Computed values

## La3Ru2In2 (space group Pnma)
DFT (r2SCAN) results
plasma frequency: 1.78 eV
rms Fermi velocity: 2.42 ×10⁵ m/s
resistivity times mean free path: 40.0 ×10⁻¹⁶ Ω m²
lowest plasma frequency: 1.15 eV
highest plasma frequency: 2.44 eV
resistivity times mean free path along best axis: 22.9 ×10⁻¹⁶ Ω m²

## monoclinic C3Ga3Hf2Mo4 (space group C2/c)
DFT (r2SCAN) results
calculated band gap: 0.00 eV

## orthorhombic Cu11P3 (space group Amm2)
DFT (r2SCAN) results
energy of formation: 0.01 eV per atom

## cubic CrV (space group Fd-3m)
DFT (r2SCAN) results
net moment: 0.00 μB per atom

## Zn4Te3Se (space group P-43m)
r²SCAN+rVV10 results
calculated least direct gap slope with log volume: -3.21 eV
hydrostatic bulk modulus: 55.4 GPa

## rhombohedral ClNbSe (space group R3m)
r²SCAN+rVV10 results
energy above hull: 21 meV/atom
cohesive energy: 4.92 eV/atom
density: 5.48 g/cm³

## rhombohedral CoO8S2Sr (space group R-3)
hybrid DFT (HSE06) results
sizes of the largest moments within atomic spheres (Co): 2.67 μB

## columbium
DFT (r2SCAN) results
electrons per atom (filled shells, Nb 4d): 4.2
band centre from the Fermi level (filled shells, Nb 4d): -1.64 eV

## spinel FeMn2O4 (space group I4_1/amd)
r²SCAN+U results
bulk over shear modulus: 2.73
longitudinal sound speed: 6.70 km/s
transverse sound speed: 3.33 km/s
mean sound speed: 3.73 km/s
Debye temperature: 499 K
minimum lattice thermal conductivity: 1.5 W/(m K)

## tetragonal Cu2La2Y (space group P4/mbm)
DFT (r2SCAN) results
energy of formation: -0.09 eV per atom

## CaPdAl9 (space group P63/mmc)
DFT (r2SCAN) results
plasma frequency: 4.52 eV
rms Fermi velocity: 7.06 ×10⁵ m/s
resistivity times mean free path: 17.8 ×10⁻¹⁶ Ω m²
lowest plasma frequency: 4.34 eV
highest plasma frequency: 4.61 eV
resistivity times mean free path along best axis: 17.2 ×10⁻¹⁶ Ω m²

## orthorhombic GaPt2Sc2 (space group Immm)
DFT (r2SCAN) results
permittivity at 633 nm (ε1): 2.0
permittivity at 633 nm (ε2): 12